Relaxed structures from a DFT study of RhCl2 adsorbed on Rh(211) precovered with 3.7 P per nm²

They can include metastable forms and reference structures, such as a clean host or a free molecule. Learned potentials proposed many of the starting structures, and made any amorphous part.

A slab (Cl2P4Rh73), relaxed in rev-vdW-DF2 with the first 36 atoms held:
79
Lattice="10.4379 0 0 -2.0876 10.227 0 0 0 22.5" pbc="T T F"
Rh 9.394 0.852 6
Rh 7.307 2.557 6
Rh 5.219 4.261 6
Rh 3.131 5.966 6
Rh 1.044 7.67 6
Rh -1.044 9.375 6
Rh 3.479 0 6.778
Rh 1.392 1.704 6.778
Rh -0.696 3.409 6.778
Rh 7.654 5.114 6.778
Rh 5.567 6.818 6.778
Rh 3.479 8.523 6.778
Rh 5.915 0.852 7.556
Rh 3.827 2.557 7.556
Rh 1.74 4.261 7.556
Rh -0.348 5.966 7.556
Rh 8.002 7.67 7.556
Rh 5.915 9.375 7.556
Rh 0 0 8.334
Rh 8.35 1.704 8.334
Rh 6.263 3.409 8.334
Rh 4.175 5.114 8.334
Rh 2.088 6.818 8.334
Rh 0 8.523 8.334
Rh 2.436 0.852 9.112
Rh 0.348 2.557 9.112
Rh 8.698 4.261 9.112
Rh 6.611 5.966 9.112
Rh 4.523 7.67 9.112
Rh 2.436 9.375 9.112
Rh 6.959 0 9.89
Rh 4.871 1.704 9.89
Rh 2.783 3.409 9.89
Rh 0.696 5.114 9.89
Rh -1.392 6.818 9.89
Rh 6.959 8.523 9.89
Rh 9.387 0.833 10.618
Rh 7.305 2.543 10.632
Rh 5.205 4.251 10.595
Rh 3.124 5.965 10.633
Rh 1.026 7.657 10.614
Rh -1.057 9.362 10.642
Rh 1.369 1.689 11.419
Rh 9.733 3.384 11.443
Rh 7.636 5.087 11.418
Rh 5.543 6.808 11.444
Rh 1.373 10.199 11.417
Rh 3.459 8.504 11.467
Rh 5.904 0.827 12.181
Rh 3.829 2.557 12.193
Rh 1.727 4.252 12.183
Rh -0.358 5.95 12.196
Rh 7.989 7.656 12.17
Rh 5.909 9.373 12.198
Rh -0.003 0.017 13.026
Rh 8.389 1.684 12.987
Rh 6.244 3.436 12.967
Rh 4.217 5.107 12.988
Rh 2.061 6.853 12.991
Rh 0.015 8.529 13.016
Rh 2.46 0.89 13.691
Rh 6.645 5.957 13.726
Rh 0.359 2.58 13.81
Rh 8.641 4.203 13.83
Rh 2.425 9.415 13.805
Rh 4.429 7.559 14.014
Rh 6.972 0.066 14.536
Rh 4.896 1.776 14.489
Rh 2.823 3.44 14.49
Rh 0.691 5.145 14.474
Rh 9.051 6.768 14.474
Rh 6.97 8.489 14.528
P 7.177 2.436 14.845
P 2.956 5.767 14.838
P -1.262 9.058 14.901
P 5.219 8.552 15.911
Rh 1.926 0.284 16.098
Cl 0.283 1.936 16.132
Cl 1.779 9.244 16.14

A slab (Cl2P4Rh73), relaxed in rev-vdW-DF2 with the first 36 atoms held:
79
Lattice="10.4379 0 0 -2.0876 10.227 0 0 0 22.5" pbc="T T F"
Rh 9.394 0.852 6
Rh 7.307 2.557 6
Rh 5.219 4.261 6
Rh 3.131 5.966 6
Rh 1.044 7.67 6
Rh -1.044 9.375 6
Rh 3.479 0 6.778
Rh 1.392 1.704 6.778
Rh -0.696 3.409 6.778
Rh 7.654 5.114 6.778
Rh 5.567 6.818 6.778
Rh 3.479 8.523 6.778
Rh 5.915 0.852 7.556
Rh 3.827 2.557 7.556
Rh 1.74 4.261 7.556
Rh -0.348 5.966 7.556
Rh 8.002 7.67 7.556
Rh 5.915 9.375 7.556
Rh 0 0 8.334
Rh 8.35 1.704 8.334
Rh 6.263 3.409 8.334
Rh 4.175 5.114 8.334
Rh 2.088 6.818 8.334
Rh 0 8.523 8.334
Rh 2.436 0.852 9.112
Rh 0.348 2.557 9.112
Rh 8.698 4.261 9.112
Rh 6.611 5.966 9.112
Rh 4.523 7.67 9.112
Rh 2.436 9.375 9.112
Rh 6.959 0 9.89
Rh 4.871 1.704 9.89
Rh 2.783 3.409 9.89
Rh 0.696 5.114 9.89
Rh -1.392 6.818 9.89
Rh 6.959 8.523 9.89
Rh 9.384 0.834 10.603
Rh 7.301 2.55 10.625
Rh 5.196 4.253 10.607
Rh 3.119 5.961 10.644
Rh 1.031 7.657 10.586
Rh -1.049 9.359 10.642
Rh 1.382 1.691 11.417
Rh 9.723 3.391 11.417
Rh 7.631 5.086 11.421
Rh 5.548 6.805 11.446
Rh 1.382 10.206 11.432
Rh 3.465 8.515 11.458
Rh 5.905 0.833 12.181
Rh 3.828 2.558 12.21
Rh 1.72 4.261 12.2
Rh -0.369 5.95 12.183
Rh 7.997 7.641 12.195
Rh 5.923 9.377 12.196
Rh 2.088 6.842 12.942
Rh 10.423 0.03 12.987
Rh 8.397 1.689 12.982
Rh 6.234 3.433 12.984
Rh 4.203 5.11 13.015
Rh 0.021 8.526 12.968
Rh 0.384 2.579 13.724
Rh 6.649 5.977 13.73
Rh 2.377 0.864 13.804
Rh 8.635 4.18 13.812
Rh 2.449 9.426 13.834
Rh 4.493 7.581 13.982
Rh 6.999 0.075 14.537
Rh 4.892 1.756 14.503
Rh 2.802 3.449 14.486
Rh 0.676 5.061 14.493
Rh 9.037 6.784 14.496
Rh 7.071 8.54 14.536
P 7.191 2.448 14.848
P 2.922 5.902 14.901
P -1.096 9.241 14.872
Rh 1.14 7.587 15.315
P 5.315 8.536 15.883
Cl 2.098 9.652 16.207
Cl -0.306 5.981 16.547

A slab (Cl2P4Rh73), relaxed in rev-vdW-DF2 with the first 36 atoms held:
79
Lattice="10.4379 0 0 -2.0876 10.227 0 0 0 22.5" pbc="T T F"
Rh 9.394 0.852 6
Rh 7.307 2.557 6
Rh 5.219 4.261 6
Rh 3.131 5.966 6
Rh 1.044 7.67 6
Rh -1.044 9.375 6
Rh 3.479 0 6.778
Rh 1.392 1.704 6.778
Rh -0.696 3.409 6.778
Rh 7.654 5.114 6.778
Rh 5.567 6.818 6.778
Rh 3.479 8.523 6.778
Rh 5.915 0.852 7.556
Rh 3.827 2.557 7.556
Rh 1.74 4.261 7.556
Rh -0.348 5.966 7.556
Rh 8.002 7.67 7.556
Rh 5.915 9.375 7.556
Rh 0 0 8.334
Rh 8.35 1.704 8.334
Rh 6.263 3.409 8.334
Rh 4.175 5.114 8.334
Rh 2.088 6.818 8.334
Rh 0 8.523 8.334
Rh 2.436 0.852 9.112
Rh 0.348 2.557 9.112
Rh 8.698 4.261 9.112
Rh 6.611 5.966 9.112
Rh 4.523 7.67 9.112
Rh 2.436 9.375 9.112
Rh 6.959 0 9.89
Rh 4.871 1.704 9.89
Rh 2.783 3.409 9.89
Rh 0.696 5.114 9.89
Rh -1.392 6.818 9.89
Rh 6.959 8.523 9.89
Rh 9.375 0.839 10.614
Rh 7.292 2.54 10.645
Rh 5.208 4.239 10.61
Rh 3.13 5.957 10.635
Rh 1.037 7.655 10.595
Rh -1.061 9.368 10.636
Rh 1.366 1.696 11.445
Rh 9.736 3.375 11.405
Rh 7.632 5.095 11.406
Rh 5.547 6.805 11.444
Rh 3.476 8.498 11.443
Rh 1.369 10.209 11.418
Rh 5.904 0.836 12.171
Rh 3.813 2.546 12.196
Rh 1.715 4.26 12.225
Rh -0.337 5.977 12.191
Rh 7.996 7.644 12.209
Rh 5.915 9.37 12.197
Rh 10.401 0.029 12.987
Rh 8.354 1.705 13.026
Rh 6.264 3.43 13.044
Rh 4.225 5.092 12.988
Rh 2.081 6.864 12.988
Rh 0.033 8.513 12.972
Rh 8.722 4.288 13.624
Rh 6.659 5.954 13.75
Rh 2.423 9.41 13.726
Rh 2.388 0.788 13.821
Rh 0.356 2.563 13.819
Rh 4.442 7.55 14.02
Rh 6.923 0.005 14.532
Rh 4.818 1.693 14.481
Rh 2.823 3.407 14.479
Rh 0.743 5.157 14.528
Rh -1.365 6.861 14.525
Rh 7.009 8.537 14.538
P 3.003 5.748 14.829
P -1.147 9.246 14.837
P 7.022 2.286 14.94
P 5.251 8.521 15.918
Rh 8.256 3.745 16.005
Cl -0.314 2.312 16.104
Cl -0.655 5.703 16.521

A slab (Cl2P4Rh73), relaxed in rev-vdW-DF2 with the first 36 atoms held:
79
Lattice="10.4379 0 0 -2.0876 10.227 0 0 0 22.5" pbc="T T F"
Rh 9.394 0.852 6
Rh 7.307 2.557 6
Rh 5.219 4.261 6
Rh 3.131 5.966 6
Rh 1.044 7.67 6
Rh -1.044 9.375 6
Rh 3.479 0 6.778
Rh 1.392 1.704 6.778
Rh -0.696 3.409 6.778
Rh 7.654 5.114 6.778
Rh 5.567 6.818 6.778
Rh 3.479 8.523 6.778
Rh 5.915 0.852 7.556
Rh 3.827 2.557 7.556
Rh 1.74 4.261 7.556
Rh -0.348 5.966 7.556
Rh 8.002 7.67 7.556
Rh 5.915 9.375 7.556
Rh 0 0 8.334
Rh 8.35 1.704 8.334
Rh 6.263 3.409 8.334
Rh 4.175 5.114 8.334
Rh 2.088 6.818 8.334
Rh 0 8.523 8.334
Rh 2.436 0.852 9.112
Rh 0.348 2.557 9.112
Rh 8.698 4.261 9.112
Rh 6.611 5.966 9.112
Rh 4.523 7.67 9.112
Rh 2.436 9.375 9.112
Rh 6.959 0 9.89
Rh 4.871 1.704 9.89
Rh 2.783 3.409 9.89
Rh 0.696 5.114 9.89
Rh -1.392 6.818 9.89
Rh 6.959 8.523 9.89
Rh 9.378 0.839 10.603
Rh 7.293 2.548 10.642
Rh 5.208 4.246 10.585
Rh 3.129 5.952 10.645
Rh 1.04 7.646 10.607
Rh -1.049 9.368 10.625
Rh 1.377 1.683 11.417
Rh 9.731 3.397 11.417
Rh 7.636 5.1 11.432
Rh 3.47 8.502 11.446
Rh 1.37 10.198 11.421
Rh 5.562 6.803 11.458
Rh 5.887 0.84 12.194
Rh 3.816 2.533 12.183
Rh 1.744 4.241 12.2
Rh -0.347 5.967 12.21
Rh 7.985 7.657 12.182
Rh 5.915 9.383 12.197
Rh 4.2 5.118 12.944
Rh 10.414 0.042 12.982
Rh 8.383 1.696 12.989
Rh 6.263 3.429 12.964
Rh 2.079 6.843 13.015
Rh 0.03 8.499 12.984
Rh 0.363 2.596 13.725
Rh 2.438 9.414 13.73
Rh 2.368 0.774 13.811
Rh 8.721 4.206 13.803
Rh 6.659 5.99 13.836
Rh 4.442 7.624 13.98
Rh 6.953 0.118 14.537
Rh 4.837 1.686 14.493
Rh 2.737 3.378 14.493
Rh 0.731 5.14 14.486
Rh -1.345 6.849 14.503
Rh 7.024 8.578 14.537
P -1.127 9.24 14.848
P 7.181 2.486 14.874
P 3.111 5.748 14.9
Rh 5.132 4.324 15.313
P 5.212 8.621 15.883
Cl 6.942 5.695 16.211
Cl 3.835 2.596 16.547

A slab (Cl2P4Rh73), relaxed in rev-vdW-DF2 with the first 36 atoms held:
79
Lattice="10.4379 0 0 -2.0876 10.227 0 0 0 22.5" pbc="T T F"
Rh 9.394 0.852 6
Rh 7.307 2.557 6
Rh 5.219 4.261 6
Rh 3.131 5.966 6
Rh 1.044 7.67 6
Rh -1.044 9.375 6
Rh 3.479 0 6.778
Rh 1.392 1.704 6.778
Rh -0.696 3.409 6.778
Rh 7.654 5.114 6.778
Rh 5.567 6.818 6.778
Rh 3.479 8.523 6.778
Rh 5.915 0.852 7.556
Rh 3.827 2.557 7.556
Rh 1.74 4.261 7.556
Rh -0.348 5.966 7.556
Rh 8.002 7.67 7.556
Rh 5.915 9.375 7.556
Rh 0 0 8.334
Rh 8.35 1.704 8.334
Rh 6.263 3.409 8.334
Rh 4.175 5.114 8.334
Rh 2.088 6.818 8.334
Rh 0 8.523 8.334
Rh 2.436 0.852 9.112
Rh 0.348 2.557 9.112
Rh 8.698 4.261 9.112
Rh 6.611 5.966 9.112
Rh 4.523 7.67 9.112
Rh 2.436 9.375 9.112
Rh 6.959 0 9.89
Rh 4.871 1.704 9.89
Rh 2.783 3.409 9.89
Rh 0.696 5.114 9.89
Rh -1.392 6.818 9.89
Rh 6.959 8.523 9.89
Rh 9.384 0.828 10.628
Rh 7.295 2.542 10.635
Rh 5.204 4.253 10.596
Rh 3.119 5.962 10.638
Rh 1.021 7.655 10.616
Rh -1.067 9.364 10.654
Rh 1.357 1.706 11.407
Rh 9.726 3.395 11.417
Rh 7.639 5.09 11.42
Rh 5.543 6.815 11.438
Rh 3.474 8.502 11.432
Rh 1.374 10.189 11.391
Rh 5.893 0.845 12.199
Rh 3.834 2.562 12.188
Rh 1.746 4.254 12.208
Rh -0.355 5.957 12.211
Rh 7.99 7.665 12.18
Rh 5.913 9.376 12.204
Rh 8.365 1.687 12.995
Rh 6.23 3.443 12.985
Rh 4.215 5.113 12.982
Rh 2.044 6.851 13.012
Rh -0.007 0.037 13.097
Rh 0.017 8.53 13.054
Rh 2.483 0.85 13.612
Rh 0.353 2.587 13.737
Rh 6.639 5.975 13.722
Rh 2.437 9.405 13.708
Rh 8.614 4.234 13.788
Rh 4.419 7.558 14.016
Rh 6.949 0.036 14.535
Rh 4.868 1.712 14.539
Rh 2.825 3.428 14.526
Rh 0.704 5.126 14.54
Rh 9.045 6.781 14.496
Rh 6.97 8.496 14.56
P 7.133 2.4 14.842
P 2.963 5.774 14.827
P -1.225 9.041 14.976
Rh 1.111 0.88 15.693
P 5.185 8.537 15.921
Cl -0.038 3.248 16.099
Cl 3.327 1.927 16.455
